## CoPt2ZrSi4 [#6]
DFT-PBE results
mean bond length between the Zr site and its 10 nearest neighbours: 2.873 Å

## ordered Ti0.75Zr0.25Si2 [#8]
DFT-PBEsol results
mean bond length between the Zr site and its 10 nearest neighbours: 2.724 Å

## ordered Hf0.5Zr0.5Si2 [#13]
DFT-PBEsol results
mean bond length between the Zr site and its 10 nearest neighbours: 2.803 Å